{"formula": "interstitial H near the interface of amorphous Al2O3 on β-Ga2O3(-201)", "case": "5.3 Å inside a-Al2O3 from interface 1, coordinated by 1 O (q = +1) or 2 Al (q = -1)", "xc": "HISS", "remark": "one site in one model; shallow levels aren't counted", "stable charge with the Fermi level at the VBM of β-Ga2O3 [e]": 1, "stable charge with the Fermi level at the CBM of β-Ga2O3 [e]": -1}
{"formula": "In-Ga-Zn oxide (amorphous, 1:1:4 metal atomic ratio)", "case": "Zn atom (neighbours O at 1.95, 1.96 and 1.97 Å; nearest metal Zn at 2.84 Å; 2.08 Å from the defect) with the most spin in its sphere at an O vacancy (charge +1; the missing O was bonded to 4 Zn; nearest metals Zn at 1.9 Å, Zn at 2.1 Å, Zn at 2.3 Å, Zn at 3.1 Å and In at 3.5 Å)", "xc": "DFT-r2SCAN", "remark": "not checked against measurements; a learned potential made the glass; the isotropic part lacks core polarization; this form is never the stable one in HSE06", "⁶⁷Zn isotropic hf coupling [MHz]": 236, "principal value of A(⁶⁷Zn) with the smallest magnitude [MHz]": 227, "⁶⁷Zn hyperfine coupling Ayy (intermediate-magnitude principal value) [MHz]": 227, "⁶⁷Zn hyperfine tensor eigenvalue of greatest magnitude [MHz]": 254}
{"formula": "F interstitial in amorphous InGaZnO4", "case": "at a site where it rests at charge -1 as a fluoride ion, with F bonded to Ga at 2.06 Å, Ga at 2.23 Å, In at 2.24 Å, In at 2.61 Å, Fermi level at the conduction band minimum, against ½F2", "xc": "HISS", "remark": "a learned potential made the glass; not checked against measurements; one site in one model", "ΔEf (charge -1) [eV]": -3.32}
{"formula": "gas-phase dissociative electron attachment e⁻ + GeCl2(NCMe) → GeCl(NCMe) + Cl⁻", "case": "NCMe: acetonitrile", "xc": "ωB97M-V//ωB97X-D3(BJ)", "remark": "not checked against measurements", "thermochemical threshold at 0 K [eV]": 0.48}
{"formula": "single Cd adatom on suspended graphene with a six-atom vacancy formed by removing one hexagonal ring", "case": "adsorbed state, relaxed", "xc": "r²SCAN+rVV10", "q_Bader(Cd) [e]": 0.85, "site-projected moment of Cd (Hirshfeld scheme) [Bohr magnetons]": 0.12, "net spin moment [Bohr magnetons]": 0, "r_min(Cd–C) [angstrom]": 2.20}
{"formula": "pristine NiAl (110) facet", "case": "Al atom (bonded to 3 N, and to Ni of the surface) of intact adsorbed Al(NMe2)3, at a coverage of 1.08/nm²", "xc": "r²SCAN ΔSCF on r²SCAN+rVV10 geometries", "remark": "its lab check passed, but had no case like this; its calibration, in a metal, may not carry over", "binding energy Eb of the aluminum 2p3/2 level with respect to the Fermi energy after calibration to one experimental line [eV]": 72.92}
{"formula": "gas-phase reaction [BH2Me]2 → 2 BH2Me", "xc": "ωB97M-V//PBE0-D3(BJ)", "remark": "not checked against measurements", "dissociation enthalpy ΔH at 298 K [kJ/mol]": 130.9, "ΔG_rxn at 298 K and 1 bar [kJ/mol]": 76, "ΔG_rxn at 500 K and 1 bar [kJ/mol]": 38, "ΔG_rxn at 700 K and 1 bar [kJ/mol]": 0.0}
{"formula": "gas-phase dissociative electron attachment e⁻ + SiH3(SMe) → SiH2(SMe) + H⁻", "xc": "B2GP-PLYP-D3(BJ)//ωB97X-D3(BJ)", "remark": "not checked against measurements", "thermochemical threshold at 0 K [eV]": 3.20}
{"formula": "single Ru adatom on Au-substituted Ta(110) (Au in 1/4 of the top layer)", "xc": "RPBE", "remark": "not checked against measurements; the added element's arrangement is assumed", "lowest-barrier direction's hop activation energy [eV]": 1.221, "E_exch, barrier for swapping with a top-layer atom [eV]": 0.594}
{"formula": "O-vacancy defect with 2 added H near the interface of amorphous SiO2 on amorphous InGaZnO4, model 2", "case": "0.5 Å into the a-InGaZnO4 from interface 1", "xc": "DFT-HSE06", "remark": "one site in one model; one charge is only metastable; the glass itself may hold the carrier; includes a wider rearrangement of the stack; this method missed its lab check", "+2/0 CTL referenced to the VBM of amorphous InGaZnO4 [eV]": 2.99}
{"formula": "bare TiN(100)", "case": "reaction Ru(tmm)(CO)3 → Ru(tmm)(CO)2* + CO* (Ru(tmm)(CO)3 = tricarbonyl(trimethylenemethane)ruthenium) at a full inhibitor layer of 1,2,4-triazole (bound by triazole → C2H2N3* + ½ H2; 5.6 per nm²), 1.78 nm² cell", "xc": "optB88-vdW//r²SCAN+rVV10", "remark": "not checked against measurements; from a constrained structure, not a true saddle", "ETS − E(separated reactants) [eV]": 3.47, "activation barrier relative to the adsorbed state [eV]": 4.21, "ΔETS = ETS(with inhibitor) − ETS(without inhibitor), best site on each surface [eV]": 4.04}
{"formula": "aqueous [Al(C2O4)(H2O)4]⁺", "case": "octahedral, singlet, ligand bound by 2 carboxyl O; ligand, in any protonation state: oxalate", "xc": "B3LYP-D4/C-PCM with no outer waters", "max. harmonic vib. freq. [cm⁻¹]": 3805}
{"formula": "In-Y co-doped wurtzite AlN with 12.5% In and 12.5% Y on the cation sites", "case": "no applied stress, one SQS realization with cell contents Al36In6Y6N48, uniformly poled (one domain)", "xc": "DFT-PBEsol", "remark": "the same calculation in r2SCAN+rVV10 missed its lab check", "piezoelectric charge constant d33 [pm/V]": 10.1, "piezoelectric charge constant d31 [pm/V]": -4.4, "piezoelectric charge constant d15 [pm/V]": -5.0, "thin-film piezoelectric coefficient d33,f along c, substrate-clamped [pm/V]": 6.42}
{"formula": "clean Si(001)-(2×1) under +3.0% biaxial strain", "case": "reaction 2 P (top layer) → P2(g) + a dimer vacancy (desorption of a group V dimer) at the two atoms of one dimer (bare P and bare P), lateral cell area of 2.51 nm²", "xc": "r²SCAN+rVV10", "zero-point energy correction to the reaction energy to the separated products [eV]": -0.08}
{"formula": "alpha-Al2O3", "sg": "R-3c", "case": "La on Al's site, charge +2, spin 1, about C1 symmetry, nucleus: O with 3 Al at 1.88 to 2.00 Å and 1 O at 2.12 Å, with the most spin, mean of 2 alike", "xc": "r²SCAN on HSE06 geometries", "remark": "in a test radical the isotropic part was over 25% off the all-electron value", "isotropic ¹⁷O HFCC [MHz]": -38.6, "axial component of the ¹⁷O hyperfine tensor, (A∥ − A_iso)/2 [MHz]": -39.5}
{"formula": "clean Si(001)-2×1 (4-dimer supercell)", "case": "reaction SiH4(g) → SiH3* + H* (dissociative adsorption) at the two atoms of one dimer (bare Si and bare Si), lateral cell area of 1.18 nm²", "xc": "transition-state theory on rev-vdW-DF2//r²SCAN+rVV10", "remark": "r2SCAN+rVV10 missed its lab check on barriers", "log10(rate/s⁻¹) per free site from the gas at 1 Torr, 400 °C": 2.8, "log10(rate/s⁻¹) per free site from the gas at 1 Torr, 600 °C": 2.9, "log10(rate/s⁻¹) per free site from the gas at 1 Torr, 800 °C": 3.0, "log10(rate/s⁻¹) per free site from the gas at 1 Torr, 1000 °C": 3.1, "log10 of the surface reaction rate constant in s⁻¹, starting from the adsorbed state, at 400 °C": 9.9, "log10 of the surface reaction rate constant in s⁻¹, starting from the adsorbed state, at 600 °C": 10.3}
{"formula": "a free neutral Pt atom", "case": "lowest spin-unrestricted state found", "xc": "scalar-relativistic r²SCAN", "highest occupied orbital energy [eV]": -5.53}
{"formula": "polar orthorhombic (Pca21) ZrO2 with Mg on 3.12% of the cation sites and compensating vacancies on 1.56% of the O sites", "case": "(001) film at 0% biaxial strain, one quasi-random Zr31MgO63 cell", "xc": "DFT-r2SCAN", "remark": "not checked against measurements", "direction-averaged clamped-strain static permittivity": 25.7, "static dielectric constant normal to the film at fixed strain": 28.2, "⟨ε∞⟩": 4.95, "static k value along the long a-axis at fixed strain": 21.5, "clamped static relative permittivity along b": 27.3, "κ along the polar axis c (static, fixed strain)": 28.2}
{"formula": "dissociative electron ionisation of an isolated PtCl4 molecule giving neutral PtCl3, Cl⁺ and 2 outgoing electrons", "xc": "B2GP-PLYP-D3(BJ)//ωB97X-D3(BJ)", "remark": "not checked against measurements", "thermochemical threshold at 0 K [eV]": 14.83}
{"formula": "wurtzite ZnO", "sg": "P63mc", "case": "Cr on Zn's site, charge +2, spin 1, about C3v symmetry, nucleus: O with 4 Zn at 1.94 to 1.99 Å, 3.77 Å from the atom with the most spin, mean of 3 alike", "xc": "PBEsol on HSE06 geometries", "isotropic ¹⁷O HFCC [MHz]": -0.61, "axial component of the ¹⁷O hyperfine tensor, (A∥ − A_iso)/2 [MHz]": -0.18, "¹⁷O nuclear quadrupole coupling e²Qq/h [MHz]": 0.36, "net spin within the atom's Voronoi cell [electrons]": 0.001}
{"formula": "reaction Mo(NH2)Cp2* → MoCp2* + NH2* on Mo/N-terminated β-Mo2N(001)", "xc": "rev-vdW-DF2", "remark": "this method missed its lab check", "intrinsic activation energy of the surface step, from the adsorbed reactant [eV]": 0.50}
{"formula": "Si-doped polar orthorhombic Hf0.5Zr0.5O2 (Pca2₁) with Si on 6.25% of cation sites", "case": "(001) film, -3% biaxial strain, Hf15Zr15Si2O64 SQS cell, single domain, axis 1 = long axis, axis 3 ∥ P (fluorite reference)", "xc": "DFT-PBEsol", "remark": "not checked against measurements", "elastic tensor component C44 [GPa]": 86, "elastic tensor component C55 [GPa]": 95, "elastic tensor component C66 [GPa]": 135}
{"formula": "nitrogen–bromine neutral-atom pair in isolation", "case": "pair energy minus the sum of the isolated-atom energies, lowest state found", "xc": "scalar-relativistic r²SCAN", "remark": "not checked against measurements", "interatomic potential at 0.9 Å [eV]": 66.84, "interatomic potential at 1 Å [eV]": 37.99, "interatomic potential at 1.1 Å [eV]": 20.56, "interatomic potential at 1.2 Å [eV]": 10.22, "interatomic potential at 1.3 Å [eV]": 4.180, "interatomic potential at 1.4 Å [eV]": 0.732}
{"formula": "the aqueous cleavage of the Si-N bond of SiF3-N(SiH3)2 (a cluster model of silicon nitride) by NH2OH (by its O)", "case": "3 further explicit waters, etchant at 1 mol/L, associative path", "xc": "PBE0-D3(BJ)/SMD//B3LYP-D4", "remark": "this method missed its lab check; the change with temperature is unreliable; ωB97M-V's Si-N barriers are far below those from measured etch rates", "log10 of the per-bond transition state theory rate in s⁻¹ at 80 °C in 1 M etchant": 3.6}
{"formula": "regular indium-oxygen bond near the interface of amorphous Al2O3 on amorphous In3GaZn2O8", "case": "3.3 Å into the amorphous In3GaZn2O8 from interface 2, total charge 0, reaction: among the atoms of In-O + HF, a step that breaks Zn-O and O-H and forms Zn-O, Zn-O and O-H", "xc": "RPBE", "remark": "one path at one site in one model; not checked against measurements", "energy of the initial state with respect to the neutral site plus free HF [eV]": -0.05, "EFS relative to neutral site + HF(g) [eV]": -0.22}
{"formula": "the gas-phase reaction Ge(OiPr)4 + H2O → Ge(OH)(OiPr)3 + iPrOH", "xc": "ωB97M(2)//PBE0-D3(BJ)", "remark": "not checked against measurements; the barrier from the reactants' complex may be much higher", "one-step activation enthalpy at 298 K relative to the separated reactants [kJ/mol]": 57.6}
{"formula": "Y2Ir3Ge5", "sg": "#72", "case": "r²SCAN geometry, c < a < b setting", "xc": "r²SCAN + SOC", "ρλ along the a axis at constant λ [×10⁻¹⁶ Ω m²]": 35.6, "product of bulk resistivity and electron mean free path for current along b, with constant mean free path [×10⁻¹⁶ Ω m²]": 37.0, "ρ₀λ product along c (constant mean free path approximation) [×10⁻¹⁶ Ω m²]": 38.9, "ρλ product (constant mean free path, from the direction-averaged conductivity) [×10⁻¹⁶ Ω m²]": 37.1}
{"formula": "gas-phase ion-pair formation e⁻ + MoCl5(NHMe) → MoCl5⁻ + NHMe⁺ (rearranged) + e⁻", "xc": "PBE0-D3(BJ)//ωB97X-D3(BJ)", "remark": "not checked against measurements", "thermochemical threshold at 0 K [eV]": 3.40}
{"formula": "Mo-doped SnO2 (P42/mnm, 3.12% of Sn sites substituted, 8.6×10²⁰ cm⁻³)", "case": "periodically doped with neutral impurities, r2SCAN cell parameters from before doping", "xc": "DFT-r2SCAN", "remark": "not checked against measurements; dopant states pin the Fermi level, so the carrier count is an estimate", "change in the Fermi level's height above the CBM on including SOC (rigid bands of the undoped host filled with as many electrons) [eV]": 0.000}
{"formula": "Ni", "sg": "#225", "case": "Mn_Ni at the 1/2⟨110⟩ edge dislocation, Burgers vector b = 1/2⟨110⟩, ξ = ⟨112⟩, glide on (111), linear defect density of 1 per 8.7 Å", "xc": "RPBE", "remark": "the same calculation in r2SCAN missed its lab check", "defect–dislocation interaction energy, with attraction counted as positive [eV]": 0.16}
{"formula": "freestanding anatase-phase (I41/amd) TiO2 nanosheet with (101) faces and 6 cation layers", "case": "pristine surface", "xc": "LDA on r²SCAN+rVV10 geometries", "remark": "not checked against measurements; these methods wrongly put other TiO2 phases below rutile", "ΔE vs. bulk rutile (P42/mnm) [meV per cation]": 124.7, "excess energy of the underlying bulk polymorph over bulk rutile (P42/mnm) [meV per cation]": -35.8}
{"formula": "CH3O adsorbed on Ru(0001) precovered with 1.3 PhEt per nm²", "case": "1.59 nm² cell, PhEt: ethylbenzene", "xc": "optB88-vdW//rev-vdW-DF2", "remark": "the same calculation in rev-vdW-DF2 missed its lab check on clean surfaces", "reaction energy to form it from the gases CH4, H2O and H2 [eV]": 0.42}